gas-phase reaction AlH3(C2H4) → AlH3 + C2H4 by r2SCAN-D4//PBE0-D3(BJ) (remark: this method missed its lab check) => bond dissociation enthalpy at 298 K 53.0 kJ/mol